First-principles data

MACE-MPA-0+D3(BJ) (machine-learned potential) gives SnSi2C3 (I-4m2, #119) (+1.2% equibiaxial strain in (001)) an energy relative to the unstrained cell of 2.866 meV/atom and a mean in-plane stress, positive in tension of 3.151 GPa.

PET-OMat-S (machine-learned potential) gives SnGe3Si2N8 (Pm, #6) a formation energy of -0.30 eV per atom.

PBEsol gives NbMo4 (R-3m, #166) a density of states within about 0.2 eV of the Fermi level of 0.842 states/eV per atom.

PBE predicts that Hf3ZrO8 (P1, #1) (+4.5% [010]/[001] shear strain) has a calculated smallest direct gap of 3.972 eV.

PBEsol predicts that GeSi3 (P-6m2, #187) has a lowest optical phonon at the zone centre (negative if imaginary) of 64.64 cm⁻¹.

r2SCAN predicts that a sheet of CuTe has a work function of 4.67 eV.

MACE-MPA-0 (machine-learned potential) gives Cu2H2OS (Pm, #6) (-1.6% equibiaxial strain in (001)) an energy relative to the unstrained cell of 0.933 meV/atom and a mean in-plane stress, positive in tension of -0.781 GPa.

PBEsol gives HfZr2TiO8 (P-42m, #111) (-1.5% uniaxial strain parallel to [001]) a mean transverse strain of 0.433 %.

LDA gives a sheet of WMoSe4 (+3% biaxial strain in its plane) an electron affinity of 4.27 eV.

PBE0@PBE predicts that Mg2ZnO3 (P-3m1, #164) ((0001)-plane biaxial strain: +2.4%, cell clamped out of plane) has a calculated band gap of 5.27 eV.

LDA predicts that lanthanum digermanide (P6/mmm, #191) has a density of states within about 0.2 eV of the Fermi level of 0.708 states/eV per atom and a mean Fermi velocity of 5.195 10⁵ m/s.

PBEsol gives L11 PtAg (R-3m) a density of states within about 0.2 eV of the Fermi level of 0.399 states/eV per atom, a mean Fermi velocity of 8.399 10⁵ m/s, a shear modulus (Hill average) of 66.06 GPa, a Young's modulus (Hill average) of 178.5 GPa, an energy relative to the P63/mmc structure of -10.02 meV/atom and a Poisson's ratio (Hill average) of 0.351.